Sn₆CuAu₄Ag (R3, no. 146)
functional: optB88-vdW
remark: doubtful: it includes the strain energy of another functional's geometry
ΔH_f: -0.12 eV/atom

Ga4TeSe3 (P2/m), sheet, 1 layer
functional: PET-OMAD-S+D3(BJ) (machine-learned potential)
ΔH_f: -0.34 eV/atom

In₂AlSc₃N₆ (C2/m, no. 12)
functional: optB88-vdW
remark: doubtful: it includes the strain energy of another functional's geometry
ΔH_f: -1.17 eV/atom

Li₂NaS₃ (Amm2, no. 38)
functional: PBEsol
ΔH_f: -0.88 eV/atom

ordered In₀.₂₅Ga₀.₂₅Al₀.₅As₀.₅Sb₀.₅ (Fmm2, no. 42)
functional: PET-OMat-S (machine-learned potential)
ΔH_f: -0.23 eV/atom

PdPtSTe (Pmm2)
functional: PBEsol
remark: doubtful
ΔH_f: -0.26 eV/atom

Si₇C₃Ge₄ (Imm2, no. 44)
functional: r2SCAN
remark: doubtful: it includes the strain energy of another functional's geometry
ΔH_f: 0.27 eV/atom

Ru₃NbTi₂ (Cmmm, no. 65)
functional: PBEsol
ΔH_f: -0.56 eV/atom

ordered Ba₀.₅Sr₀.₅ZrO₃ (I4̄2m, no. 121)
functional: PBEsol
ΔH_f: -3.39 eV/atom

Mo₃ZrTe₈ (Pm, no. 6)
functional: PET-OMat-S (machine-learned potential)
remark: doubtful: it includes the strain energy of another functional's geometry
ΔH_f: -0.33 eV/atom

Ga₃Ru (P4₂/mnm, no. 136)
functional: PET-OMat-S (machine-learned potential)
ΔH_f: -0.36 eV/atom

MoW₂Ge₂Si₄ (Imm2, no. 44)
functional: SevenNet-l3i5 (machine-learned potential)
ΔH_f: -0.26 eV/atom